tetragonal Ta₄Nb₄Ru (space group I4/mmm) by BEEF-vdW (remark: doubtful: it includes the strain energy of another functional's geometry) -> alloy formation enthalpy from the I4/mmm parent compounds Ta₈Ru and Nb₈Ru 25.93 meV/atom